Task: estimate the r²SCAN on r²SCAN+rVV10 geometries result for a C atom (bonded to 2 F and C, and to Ru of the surface; C-F 1.35 to 1.36 Å, C-C 1.44 Å, C-surface Ru 2.07 Å) of intact adsorbed hexafluorobutadiene on pristine Ru(0001) (adsorption density 0.99 nm⁻²).
Answer: ground-state Bader charge of C 1.09 e, final-state partial charge on C from Bader analysis, including the charge of the core hole 0.18 e and screening electrons gained by the adsorbate with the core hole (Bader count, which overstates charge transfer) 0.89

Task: estimate the r²SCAN on r²SCAN+rVV10 geometries result for a C atom (in a molecule with no bond to the surface; bonded to 2 H, C and Si) of intact adsorbed (3-aminopropyl)triethoxysilane on α-cristobalite SiO2(101) surface with 4.9 single silanol groups per nm² (adsorption density 0.61 nm⁻²).
Answer: ground-state Bader charge of C -0.72 e, final-state partial charge on C from Bader analysis, including the charge of the core hole -1.36 e and screening electrons gained by the adsorbate with the core hole (Bader count, which overstates charge transfer) 0.05

Q: What does r²SCAN on r²SCAN+rVV10 geometries give for a C atom (bonded to 3 H and C) of intact adsorbed BuSH on amorphous HfO2 with 6.7 OH per nm² (coverage 0.84 per nm²) (remark: one small patch, and a learned potential made the glass)?
A: The ground-state Bader charge of C is -0.05 e, the final-state partial charge on C from Bader analysis, including the charge of the core hole is -1.12 e and the screening electrons gained by the adsorbate with the core hole (Bader count, which overstates charge transfer) is 0.06.